Compound  Symmetry  Case  Functional  Remark  Result  experiment
Sc2TlO4F  C2/m, No. 12  -  SevenNet-0 (machine-learned potential)  -  lowest optical phonon frequency at Γ (imaginary shown as negative) -165.2 cm-1  -
Cu3Y3SeS5  P31m  -  PET-OMat-S (machine-learned potential)  -  lowest optical phonon frequency at Γ (imaginary shown as negative) 34.24 cm-1  -
Mg7S2Se3Te2  R3m, No. 160  ε_biax = +2% in the (0001) plane, all other strains zero  DFT (r2SCAN)  -  lowest optical phonon frequency at Γ (imaginary shown as negative) 26.68 cm-1  -
Sr2Sc  R-3m, No. 166  -  PET-MAD-S 1.6 (machine-learned potential)  -  lowest optical phonon frequency at Γ (imaginary shown as negative) 41.13 cm-1  -
Ga2Al2P3Sb  P3m1, No. 156  -  DFT (PBEsol)  -  lowest optical phonon frequency at Γ (imaginary shown as negative) 44.48 cm-1  -
CsSnSb  P3m1, No. 156  -  DFT (PBEsol)  -  lowest optical phonon frequency at Γ (imaginary shown as negative) 56.05 cm-1  -
GaAl4As5  I-4, No. 82  -  GFN1-xTB (tight binding)  -  lowest optical phonon frequency at Γ (imaginary shown as negative) 79.92 cm-1  -
WAlO4  C2/m, No. 12  -  DFT (PBEsol)  -  lowest optical phonon frequency at Γ (imaginary shown as negative) 155.6 cm-1  -
B2 CoGa  -  +2% strain applied along the [001] axis  hybrid DFT (HSE06)  -  lowest optical phonon frequency at Γ (imaginary shown as negative) 236.2 cm-1  -
K2TlCl3  Immm  +0.5% biaxial strain in the (100) plane  DFT (LDA)  -  lowest optical phonon frequency at Γ (imaginary shown as negative) 48.54 cm-1  -
RbCs2TeH  P4/mmm, No. 123  -  DFT (PBEsol)  -  lowest optical phonon frequency at Γ (imaginary shown as negative) 25.87 cm-1; mean electronic dielectric constant ε∞ 4.360; directionally averaged long-wavelength refractive index 2.088  -
K2MgGeSe4  I-42m, No. 121  (110) biaxial strain, ε = +1.2%  DFT (r2SCAN)  -  lowest optical phonon frequency at Γ (imaginary shown as negative) 77.68 cm-1; mean electronic dielectric constant ε∞ 4.640; directionally averaged long-wavelength refractive index 2.154  -
B19 TiPt  Pmma, No. 51  -  hybrid DFT (HSE06)  -  lowest optical phonon frequency at Γ (imaginary shown as negative) 74.66 cm-1  -
TiPd5Zn  P4/mmm, No. 123  -  hybrid DFT (HSE06)  -  lowest optical phonon frequency at Γ (imaginary shown as negative) 93.14 cm-1  -
monoclinic zinc tungstate  -  -2.4% strain applied along the [001] axis  DFT (r2SCAN)  -  lowest optical phonon frequency at Γ (imaginary shown as negative) 86.83 cm-1; mean electronic dielectric constant ε∞ 4.862; directionally averaged long-wavelength refractive index 2.205  unstrained ZnWO4 (P2/c): refractive index 2.19 (single crystal, at 633 nm)
Mg3Cd3Se5Te  P3m1, No. 156  -2.4% strain applied along the [0001] axis  hybrid DFT (HSE06)  -  lowest optical phonon frequency at Γ (imaginary shown as negative) 23.20 cm-1  -
Li3CeBi2  P-3m1  +1.5% biaxial strain in the (10-10) plane, other dimensions held  DFT (PBEsol)  -  lowest optical phonon frequency at Γ (imaginary shown as negative) 62.43 cm-1  -
B5P2AsBi2  C2  at 5 GPa  DFT (PBEsol)  -  lowest optical phonon frequency at Γ (imaginary shown as negative) 119.6 cm-1; mean electronic dielectric constant ε∞ 12.57; directionally averaged long-wavelength refractive index 3.545  -
Al2GeS  I-42d  -1.5% biaxial strain in the (110) plane  DFT (PBEsol)  -  lowest optical phonon frequency at Γ (imaginary shown as negative) 83.02 cm-1  -
HfZr2TiO8  P-42m, No. 111  (100) biaxial strain, ε = +1%  DFT (r2SCAN)  -  lowest optical phonon frequency at Γ (imaginary shown as negative) 107.1 cm-1; mean electronic dielectric constant ε∞ 5.239; directionally averaged long-wavelength refractive index 2.289  -
Ca2Ge4AsP3  Pm, No. 6  -  rVV10  -  lowest optical phonon frequency at Γ (imaginary shown as negative) 69.39 cm-1  -
Ag2CdGeS2Se2  Fmm2  on the lattice of Ag2CdSnS2Se2  DFT (PBEsol)  -  lowest optical phonon frequency at Γ (imaginary shown as negative) 38.20 cm-1  -
ScTiP2  R-3m  -  DFT (PBEsol)  -  lowest optical phonon frequency at Γ (imaginary shown as negative) 205.9 cm-1  -
K3Cu3P2  R-3m, No. 166  P = 1 GPa  PET-OMat-S+D3(BJ) (machine-learned potential)  -  lowest optical phonon frequency at Γ (imaginary shown as negative) 92.77 cm-1  -
HfNi6Al  P-6m2, No. 187  -  MACE-MPA-0 (machine-learned potential)  -  lowest optical phonon frequency at Γ (imaginary shown as negative) 94.42 cm-1  -
Zr2CrMn2Fe  C2/m, No. 12  -  MACE-MPA-0 (machine-learned potential)  -  lowest optical phonon frequency at Γ (imaginary shown as negative) 130.0 cm-1  -
CsRbSe  F-43m, No. 216  -  DFT (LDA)  -  lowest optical phonon frequency at Γ (imaginary shown as negative) 76.37 cm-1  -
CaV2O6 (calcium metavanadate)  C2/m, No. 12  uniaxially strained by +1% along [001], zero transverse strain  DFT (PBEsol)  doubtful: a control may not isolate what it is meant to, or may not be quite as described  lowest optical phonon frequency at Γ (imaginary shown as negative) 91.49 cm-1; mean electronic dielectric constant ε∞ 3.850  -
TiPtS2Se2  P3m1, No. 156  -1% strain applied along the [1-100] axis  rVV10  -  lowest optical phonon frequency at Γ (imaginary shown as negative) 30.52 cm-1  -
SrCdO2  P3121  on the lattice of SrZnO2  DFT (r2SCAN)  -  lowest optical phonon frequency at Γ (imaginary shown as negative) -80.79 cm-1; mean electronic dielectric constant ε∞ 4.155; directionally averaged long-wavelength refractive index 2.038; Δn (ne − no) -0.009  -
RbTaF6 (rubidium hexafluorotantalate)  Fm-3m, No. 225  -  vdW-DF-C09  -  lowest optical phonon frequency at Γ (imaginary shown as negative) -62.95 cm-1  -
Mg2AgAlSe4  I-42m, No. 121  -  BEEF-vdW  -  lowest optical phonon frequency at Γ (imaginary shown as negative) 43.87 cm-1  -